Simulation summary

According to PBEsol+D3(BJ), C at the N position (C_N) in ADP (H6PNO4) in I-42d (1 in 4) has a net spin moment of the cell of 1 μB and a largest spin moment on one atom of 0.232 μB.
According to GGA-PBEsol, Sn at the Al position (Sn_Al) (site 1 of 2) in CaAl2O4 in P21/m (1 in 8) has a net spin moment of the cell of 0.969 μB and a largest spin moment on one atom of 0.162 μB.
At the AM05 level, Hg substituting for Au in KAuSe in Cmcm (1 in 8) shows a net spin moment of the cell of 0.980 μB and a largest spin moment on one atom of 0.276 μB.
According to AK13, Pd at the Hf position (Pd_Hf) in cubic Hf3N4 in I-43d (4.17% Pd) (remark: doubtful: the moment doesn't fit the electron count, so bands are partly filled on this k-mesh) has a net spin moment of the cell of 0.798 μB and a largest spin moment on one atom of 0.325 μB.
According to GGA-PBEsol, a neutral N-on-S antisite defect (N_S) in Li9NS3 in Pm-3m (52-atom cell) has a net spin moment of the cell of 0.965 μB and a largest spin moment on one atom of 0.300 μB.
According to optB86b-vdW, Sn at the Ga position (Sn_Ga) in Na3GaI4 in I4/mmm (1 in 4) (remark: doubtful) has a net spin moment of the cell of 0.336 μB and a largest spin moment on one atom of 0.106 μB.
According to r²SCAN, As at the Ge position (As_Ge) in HfGeO4 in I41/a (25% As) has a net spin moment of the cell of 1 μB and a largest spin moment on one atom of 0.187 μB.
At the r²SCAN level, Sb at the Te position (Sb_Te) (site 3 of 8) in W2MoVTe8 in P3m1 (1 in 24) shows a net spin moment of the cell of 4 μB and a largest spin moment on one atom of 1.430 μB.
According to GGA-PBEsol, a neutral O vacancy (Vac_O) (next to 1 V) in SrV2O5 in P21/m (32-atom cell) (remark: doubtful: it relaxed to a cell whose proportions differ from the given one's by over 8%) has a net spin moment of the cell of 1.996 μB and a largest spin moment on one atom of 2.157 μB.
According to r2SCAN+rVV10, F at the O position (F_O) (site 6 of 12) in gamma-CuMoO4 in P-1 (1 in 24) has a net spin moment of the cell of 5 μB and a largest spin moment on one atom of 0.673 μB.
At the GGA-PBEsol level, B substituting for C in SrCO3 in Imm2 (1 in 8) shows a net spin moment of the cell of 1 μB and a largest spin moment on one atom of 0.228 μB.
According to HLE17, a neutral H vacancy (V_H) (site 1 of 2) in NaAcFeH6 in P3m1 (27-atom cell) has a net spin moment of the cell of 3.002 μB and a largest spin moment on one atom of 2.393 μB.
According to r²SCAN, Ga6AlCN6 in C2221 (far pair) (remark: doubtful: the moment doesn't fit the electron count, so bands are partly filled on this k-mesh) has a net spin moment of the cell of 1.4 μB and a largest spin moment on one atom of 0.265 μB.
At the LDA level, Ge at the Mo position (Ge_Mo) (site 2 of 2) in Zn3Mo2O9 in P21/m (1 in 4) shows a net spin moment of the cell of 1.962 μB and a largest spin moment on one atom of 0.556 μB.
According to r²SCAN, neutral interstitial O (O_i) in Sc3Al3WO12 in R3 (38-atom cell) has a net spin moment of the cell of 2 μB.
At the r2SCAN+D3(BJ)-ATM level, a neutral In vacancy (V_In) (site 3 of 5) in In5Ga2P3As4 in Cm (42-atom cell) (remark: doubtful: the moment doesn't fit the electron count, so bands are partly filled on this k-mesh) shows a net spin moment of the cell of 0.556 μB and a largest spin moment on one atom of 0.182 μB.